{"compound": "Ga dangling bond back-bonded to three N atoms near the HfO₂/GaN(0001) interface", "system": "0.7 Å into the GaN from interface 1, the Ga face, (0001), of GaN against HfO2, total charge 0, reaction: Ga• + NH3 → Ga-NH2 + H", "method": "r²SCAN+rVV10 + transition-state theory with a kT/h prefactor", "remark": "one path at one site in one model; the released atom ends up bonded, not free; the products have a lower arrangement; the end differs between HSE06 and r2SCAN; not checked against measurements", "common logarithm of the zero-point-corrected back-reaction rate in s⁻¹ at 125 °C": 8.5, "common logarithm of the zero-point-corrected back-reaction rate in s⁻¹ at 400 °C": 10.5}
{"compound": "wurtzite beryllia", "space_group": "P6₃mc", "system": "Cl_O–V_O pair, most stable configuration on the diffusion path", "method": "DFT-HSE06", "remark": "the pair may not be bound; a rival form or path lies close; not checked against measurements", "relaxation volume of the defect with charge +3, electron chemical potential at the VBM [Å³]": 18.2, "Ω_rel for q = +3 with EF at the conduction-band minimum [Å³]": 42.2}